DFT results

Q: What does DD-r²SCAN + one-dimensional multiphonon theory with HSE06 coupling give for a vanadium dopant on a Ga site in monoclinic gallium oxide (on Ga bonded to 4 O at 1.84 Å on average, magnetization 0 μB per cell at charge +2 and 1 μB per cell at charge +1, not the lowest-energy form at charge +1) (remark: other routes probably dominate; such values missed their lab check badly, and real capture can be far faster)?
A: The direct MPE electron capture cross section at 300 K (initial charge +2) is 7.9e-20 cm².